DFT results

amorphous In-Ga-Zn-O (In:Ga:Zn = 2:3:1), Ga atom (neighbours O at 1.81, 1.81, 1.86 and 1.88 Å; nearest metal Zn at 3.15 Å; 4.67 Å from the defect) at an O vacancy (charge +1; the missing O was bonded to 2 Ga and 1 Zn; nearest metals Ga at 1.8 Å, Ga at 1.8 Å, Zn at 2.7 Å, Ga at 3.5 Å and Zn at 3.5 Å); LAK on r²SCAN geometries (remark: a learned potential made the glass; this form is never the stable one in HSE06); net s spin on the atom (in its PAW sphere) 0.002 electrons; net p spin on the atom (in its PAW sphere) 0.003 electrons; net d spin on the atom (in its PAW sphere) 0.001 electrons
amorphous InGaO_x (In/Ga = 1/2), In atom (neighbours O at 2.03, 2.04, 2.20, 2.22 and 2.30 Å; H at 2.19 Å; nearest metal Ga at 3.07 Å; 2.19 Å from the defect) at an O vacancy holding two H (charge +1; as two H on metals; the missing O was bonded to 1 In and 2 Ga; nearest metals Ga at 1.8 Å, In at 2.4 Å, In at 3.1 Å, Ga at 3.3 Å and Ga at 3.4 Å); LAK on r²SCAN geometries (remark: a learned potential made the glass; this form is never the stable one in HSE06); net s spin on the atom (in its PAW sphere) -0.004 electrons; net p spin on the atom (in its PAW sphere) -0.003 electrons; net d spin on the atom (in its PAW sphere) 0.003 electrons
amorphous InZnO_x (In/Zn = 2/1), O atom (neighbours Zn at 2.00 Å (which has 4 O), In at 2.08 Å (4 O), In at 2.17 Å (5 O), In at 2.31 Å (6 O); 2.79 Å from the defect) at an O vacancy (charge +1; the missing O was bonded to 3 In; nearest metals In at 1.9 Å, In at 2.1 Å, In at 2.2 Å, Zn at 3.5 Å and Zn at 3.6 Å); r2SCAN (remark: a learned potential made the glass; the structure isn't a minimum in HSE06; it may ionize in a larger cell; this form is never the stable one in HSE06); net s spin on the atom (in its PAW sphere) 0.006 electrons; net p spin on the atom (in its PAW sphere) 0.046 electrons
amorphous InZnO_x (In/Zn = 1/1), O atom (neighbours Zn at 1.95 Å (which has 4 O), Zn at 1.97 Å (4 O), In at 2.10 Å (6 O), In at 2.38 Å (6 O); 2.36 Å from the defect) at interstitial H (charge 0; as H on metal; nearest metals Zn at 1.7 Å, Zn at 1.8 Å, In at 3.0 Å, In at 3.1 Å and Zn at 3.2 Å); r2SCAN (remark: a learned potential made the glass; the structure isn't a minimum in HSE06; this form is never the stable one in HSE06); net s spin on the atom (in its PAW sphere) 0.004 electrons; net p spin on the atom (in its PAW sphere) 0.121 electrons
a-InGaZnO$_4$ (cooling rate 3 K/ps), Ga atom (neighbours O at 1.82, 1.86 and 1.86 Å; nearest metal Zn at 2.96 Å; 2.03 Å from the defect) with the most spin in its sphere at an O vacancy holding one H (charge 0; as H on metal; the missing O was bonded to 1 In, 1 Ga and 1 Zn; nearest metals Ga at 2.0 Å, In at 2.0 Å, Zn at 2.1 Å, Zn at 2.8 Å and Ga at 3.0 Å); LAK on r²SCAN geometries (remark: a learned potential made the glass; it may ionize in a larger cell; this form is never the stable one in HSE06); net s spin on the atom (in its PAW sphere) 0.087 electrons; net p spin on the atom (in its PAW sphere) 0.085 electrons; net d spin on the atom (in its PAW sphere) 0.005 electrons
amorphous In-Ga-Zn-O (In:Ga:Zn = 1:3:6), Zn atom (neighbours O at 1.92, 1.93 and 1.99 Å; H at 1.73 Å; nearest metal Zn at 2.88 Å; 1.73 Å from the defect) at interstitial H (charge 0; as H on metal; nearest metals Zn at 1.7 Å, Zn at 1.7 Å, Zn at 2.8 Å, Zn at 3.0 Å and Zn at 3.1 Å); LAK on r²SCAN geometries (remark: a learned potential made the glass; the structure isn't a minimum in HSE06; this form is never the stable one in HSE06); net s spin on the atom (in its PAW sphere) -0.005 electrons; net p spin on the atom (in its PAW sphere) 0.009 electrons; net d spin on the atom (in its PAW sphere) 0.032 electrons
amorphous In-Ga-Zn-O (In:Ga:Zn = 1:4:1), O atom (neighbours Ga at 1.83 Å (which has 4 O), Ga at 1.87 Å (5 O), In at 2.16 Å (5 O); 3.25 Å from the defect) at an O vacancy (charge +1; the missing O was bonded to 1 Ga and 2 Zn; nearest metals Zn at 1.6 Å, Ga at 2.0 Å, Zn at 2.2 Å, Ga at 3.2 Å and In at 3.6 Å); LAK on r²SCAN geometries (remark: a learned potential made the glass; this form is never the stable one in HSE06); net s spin on the atom (in its PAW sphere) 0.003 electrons; net p spin on the atom (in its PAW sphere) 0.046 electrons
amorphous GaZnO_x (Ga/Zn = 1/2), Ga atom (neighbours O at 1.85, 1.86 and 1.90 Å; nearest metal Zn at 2.85 Å; 3.9 Å from the defect) with the most spin in its sphere at an O vacancy holding one H (charge 0; as H on metal; the missing O was bonded to 4 Zn; nearest metals Zn at 1.7 Å, Zn at 2.0 Å, Zn at 2.3 Å, Zn at 2.7 Å and Zn at 3.2 Å); LAK on r²SCAN geometries (remark: a learned potential made the glass; it may ionize in a larger cell; this form is never the stable one in HSE06); net s spin on the atom (in its PAW sphere) 0.146 electrons; net p spin on the atom (in its PAW sphere) 0.119 electrons; net d spin on the atom (in its PAW sphere) -0.001 electrons
amorphous InGaO_x (In/Ga = 1/1), O atom (neighbours Ga at 1.96 Å (which has 5 O), In at 2.10 Å (6 O), In at 2.27 Å (5 O), In at 2.37 Å (4 O); 2.84 Å from the defect) at an O vacancy (charge +1; the missing O was bonded to 2 In and 1 Ga; nearest metals In at 2.0 Å, Ga at 3.1 Å, In at 3.1 Å, Ga at 3.2 Å and Ga at 3.2 Å); LAK on r²SCAN geometries (remark: a learned potential made the glass; this form is never the stable one in HSE06); net s spin on the atom (in its PAW sphere) 0.008 electrons; net p spin on the atom (in its PAW sphere) 0.051 electrons
amorphous In-Ga-Zn oxide (In:Ga:Zn = 2:1:2), Ga atom (neighbours O at 1.83, 1.87, 1.90 and 2.07 Å; nearest metal Zn at 2.88 Å; 1.73 Å from the defect) at an O vacancy (charge +1; the missing O was bonded to 1 In, 1 Ga and 1 Zn; nearest metals Ga at 1.7 Å, Zn at 1.9 Å, In at 2.1 Å, Zn at 3.3 Å and In at 3.4 Å); HSE06 on r²SCAN geometries (remark: a learned potential made the glass; this form is never the stable one in HSE06); net s spin on the atom (in its PAW sphere) 0.033 electrons; net p spin on the atom (in its PAW sphere) 0.042 electrons; net d spin on the atom (in its PAW sphere) 0.011 electrons
amorphous In-Ga-Zn oxide (In:Ga:Zn = 2:1:3), In atom (neighbours O at 2.09, 2.13, 2.15, 2.15 and 2.23 Å; nearest metal Zn at 3.01 Å; 4.16 Å from the defect) at an O vacancy (charge +1; the missing O was bonded to 2 In, 1 Ga and 1 Zn; nearest metals In at 2.4 Å, In at 2.4 Å, Zn at 2.5 Å, Ga at 2.7 Å and Ga at 3.2 Å); HSE06 on r²SCAN geometries (remark: a learned potential made the glass; it may ionize in a larger cell; this form is never the stable one in HSE06); net s spin on the atom (in its PAW sphere) 0.002 electrons; net p spin on the atom (in its PAW sphere) 0.001 electrons; net d spin on the atom (in its PAW sphere) 0.000 electrons
amorphous In-Ga-Zn-O (In:Ga:Zn = 1:3:2), Ga atom (neighbours O at 1.82, 1.83 and 1.85 Å; nearest metal Ga at 2.91 Å; 1.92 Å from the defect) with the most spin in its sphere at an O vacancy (charge +1; the missing O was bonded to 2 Ga and 1 Zn; nearest metals Ga at 1.6 Å, Ga at 1.9 Å, Zn at 2.1 Å, Zn at 3.8 Å and Ga at 3.8 Å); r2SCAN (remark: a learned potential made the glass; this form is never the stable one in HSE06); net s spin on the atom (in its PAW sphere) 0.059 electrons; net p spin on the atom (in its PAW sphere) 0.085 electrons; net d spin on the atom (in its PAW sphere) 0.013 electrons
amorphous In-Ga-Zn-O (In:Ga:Zn = 1:2:1), Zn atom (neighbours O at 1.89, 1.95 and 1.97 Å; nearest metal Ga at 2.85 Å; 1.75 Å from the defect) at an O vacancy (charge +1; the missing O was bonded to 2 Ga and 1 Zn; nearest metals Zn at 1.8 Å, Ga at 1.8 Å, Ga at 2.9 Å, Ga at 3.2 Å and Ga at 3.2 Å); HSE06 on r²SCAN geometries (remark: a learned potential made the glass; this form is never the stable one in HSE06); net s spin on the atom (in its PAW sphere) 0.022 electrons; net p spin on the atom (in its PAW sphere) 0.037 electrons; net d spin on the atom (in its PAW sphere) 0.016 electrons
amorphous InGaO_x (In/Ga = 1/5), Ga atom (neighbours O at 1.84, 1.90, 1.91 and 2.18 Å; nearest metal Ga at 2.69 Å; 1.83 Å from the defect) with the most spin in its sphere at an O vacancy (charge +1; the missing O was bonded to 3 Ga; nearest metals Ga at 1.2 Å, Ga at 1.8 Å, Ga at 3.3 Å, Ga at 3.6 Å and Ga at 3.6 Å); HSE06 on r²SCAN geometries (remark: a learned potential made the glass; this form is never the stable one in HSE06); net s spin on the atom (in its PAW sphere) 0.087 electrons; net p spin on the atom (in its PAW sphere) 0.070 electrons; net d spin on the atom (in its PAW sphere) 0.011 electrons
amorphous In-Ga-Zn oxide (In:Ga:Zn = 3:1:1), O atom (neighbours In at 2.06 Å (which has 5 O), In at 2.11 Å (4 O), In at 2.13 Å (5 O); 3.67 Å from the defect) at an O vacancy (charge +1; the missing O was bonded to 3 In; nearest metals In at 1.9 Å, In at 2.1 Å, In at 2.7 Å, Zn at 3.2 Å and In at 3.6 Å); LAK on r²SCAN geometries (remark: a learned potential made the glass; this form is never the stable one in HSE06); net s spin on the atom (in its PAW sphere) 0.003 electrons; net p spin on the atom (in its PAW sphere) 0.048 electrons
amorphous In-Ga-Zn-O (In:Ga:Zn = 1:1:2), In atom (neighbours O at 2.12, 2.12, 2.34 and 2.35 Å; H at 2.42 Å; nearest metal Zn at 2.84 Å; 1.94 Å from the defect) with the most spin in its sphere at an O vacancy holding one H (charge 0; as H on metal; the missing O was bonded to 1 In and 3 Zn; nearest metals Zn at 1.7 Å, In at 1.9 Å, Zn at 2.1 Å, Zn at 2.6 Å and Zn at 3.5 Å); HSE06 on r²SCAN geometries (remark: a learned potential made the glass; it may ionize in a larger cell; this form is never the stable one in HSE06); net s spin on the atom (in its PAW sphere) 0.223 electrons; net p spin on the atom (in its PAW sphere) 0.073 electrons; net d spin on the atom (in its PAW sphere) 0.003 electrons
amorphous In-Ga-Zn oxide (In:Ga:Zn = 2:1:1), In atom (neighbours O at 2.04, 2.10, 2.11 and 2.18 Å; nearest metal Zn at 2.92 Å; 2.57 Å from the defect) at an O vacancy (charge +1; the missing O was bonded to 3 In and 1 Zn; nearest metals In at 2.1 Å, Zn at 2.2 Å, In at 2.2 Å, In at 2.6 Å and Ga at 3.3 Å); r2SCAN (remark: a learned potential made the glass; it may ionize in a larger cell; this form is never the stable one in HSE06); net s spin on the atom (in its PAW sphere) 0.008 electrons; net p spin on the atom (in its PAW sphere) 0.001 electrons; net d spin on the atom (in its PAW sphere) 0.000 electrons
amorphous In-Ga-Zn-O (In:Ga:Zn = 4:1:1), In atom (neighbours O at 2.04, 2.08, 2.15, 2.17 and 2.19 Å; nearest metal Ga at 2.99 Å; 4.38 Å from the defect) at an O vacancy holding one H (charge 0; as H on metal; the missing O was bonded to 2 In, 1 Ga and 1 Zn; nearest metals Zn at 1.9 Å, In at 1.9 Å, Zn at 2.7 Å, In at 2.7 Å and In at 3.5 Å); HSE06 on r²SCAN geometries (remark: a learned potential made the glass; it may ionize in a larger cell; this form is never the stable one in HSE06); net s spin on the atom (in its PAW sphere) 0.002 electrons; net p spin on the atom (in its PAW sphere) 0.001 electrons; net d spin on the atom (in its PAW sphere) 0.000 electrons
amorphous InZnO_x (In/Zn = 1/5), Zn atom (neighbours O at 1.93, 1.99, 2.00 and 2.04 Å; H at 1.82 Å; nearest metal Zn at 2.86 Å; 1.82 Å from the defect) at interstitial H (charge 0; as H on metal; nearest metals Zn at 1.7 Å, Zn at 1.8 Å, Zn at 2.1 Å, Zn at 3.0 Å and Zn at 3.1 Å); r2SCAN (remark: a learned potential made the glass; the structure isn't a minimum in HSE06; this form is never the stable one in HSE06); net s spin on the atom (in its PAW sphere) -0.010 electrons; net p spin on the atom (in its PAW sphere) -0.006 electrons; net d spin on the atom (in its PAW sphere) 0.073 electrons
amorphous GaZnO_x (Ga/Zn = 2/1), Ga atom (neighbours O at 1.81, 1.84, 1.87 and 1.91 Å; nearest metal Zn at 2.77 Å; 4.71 Å from the defect) at an O vacancy (charge +1; the missing O was bonded to 2 Ga and 1 Zn; nearest metals Zn at 1.9 Å, Ga at 2.1 Å, Ga at 2.3 Å, Ga at 3.5 Å and Zn at 3.8 Å); r2SCAN (remark: a learned potential made the glass; this form is never the stable one in HSE06); net s spin on the atom (in its PAW sphere) 0.002 electrons; net p spin on the atom (in its PAW sphere) 0.002 electrons; net d spin on the atom (in its PAW sphere) 0.001 electrons
amorphous GaZnO_x (Ga/Zn = 5/1), Ga atom (neighbours O at 1.83, 1.84 and 1.92 Å; H at 1.55 Å; nearest metal Ga at 3.03 Å; 1.55 Å from the defect) at an O vacancy holding one H (charge 0; as H on metal; the missing O was bonded to 3 Ga; nearest metals Ga at 1.9 Å, Ga at 1.9 Å, Ga at 2.0 Å, Ga at 3.6 Å and Zn at 3.7 Å); HSE06 on r²SCAN geometries (remark: a learned potential made the glass; this form is never the stable one in HSE06); net s spin on the atom (in its PAW sphere) 0.010 electrons; net p spin on the atom (in its PAW sphere) 0.014 electrons; net d spin on the atom (in its PAW sphere) 0.007 electrons
amorphous InGaO_x (In/Ga = 3/1), In atom (neighbours O at 2.11, 2.19, 2.20, 2.22 and 2.40 Å; nearest metal In at 3.06 Å; 2.1 Å from the defect) with the most spin in its sphere at an O vacancy (charge +1; the missing O was bonded to 3 In and 1 Ga; nearest metals In at 2.1 Å, In at 2.1 Å, Ga at 2.4 Å, In at 2.6 Å and In at 3.6 Å); HSE06 on r²SCAN geometries (remark: a learned potential made the glass; it may ionize in a larger cell; this form is never the stable one in HSE06); net s spin on the atom (in its PAW sphere) 0.086 electrons; net p spin on the atom (in its PAW sphere) 0.051 electrons; net d spin on the atom (in its PAW sphere) 0.009 electrons
amorphous In-Ga-Zn oxide (In:Ga:Zn = 5:1:6), In atom (neighbours O at 2.08, 2.09, 2.18, 2.21 and 2.46 Å; nearest metal Zn at 2.99 Å; 2.4 Å from the defect) at an O vacancy (charge +1; the missing O was bonded to 4 In; nearest metals In at 1.7 Å, In at 2.2 Å, In at 2.3 Å, In at 2.4 Å and Zn at 3.7 Å); LAK on r²SCAN geometries (remark: a learned potential made the glass; it may ionize in a larger cell; this form is never the stable one in HSE06); net s spin on the atom (in its PAW sphere) 0.014 electrons; net p spin on the atom (in its PAW sphere) 0.001 electrons; net d spin on the atom (in its PAW sphere) 0.004 electrons
amorphous Ga$_2$O$_3$, O atom (neighbours Ga at 1.93 Å (which has 6 O), Ga at 1.95 Å (5 O), Ga at 1.96 Å (5 O), Ga at 2.04 Å (4 O); 4.39 Å from the defect) at an O vacancy holding one H (charge 0; as H on metal; the missing O was bonded to 3 Ga; nearest metals Ga at 1.8 Å, Ga at 2.0 Å, Ga at 2.6 Å, Ga at 2.7 Å and Ga at 3.0 Å); HSE06 on r²SCAN geometries (remark: a learned potential made the glass; it may ionize in a larger cell; this form is never the stable one in HSE06); net s spin on the atom (in its PAW sphere) 0.008 electrons; net p spin on the atom (in its PAW sphere) 0.033 electrons
amorphous In-Ga oxide (In:Ga = 2:1), Ga atom (neighbours O at 1.82, 1.86 and 1.96 Å; nearest metal In at 2.84 Å; 2.68 Å from the defect) with the most spin in its sphere at an O vacancy holding one H (charge 0; as H on metal; the missing O was bonded to 2 In and 1 Ga; nearest metals In at 1.9 Å, In at 2.0 Å, Ga at 2.7 Å, In at 3.4 Å and In at 3.6 Å); r2SCAN (remark: a learned potential made the glass; it may ionize in a larger cell; this form is never the stable one in HSE06); net s spin on the atom (in its PAW sphere) 0.114 electrons; net p spin on the atom (in its PAW sphere) 0.124 electrons; net d spin on the atom (in its PAW sphere) 0.008 electrons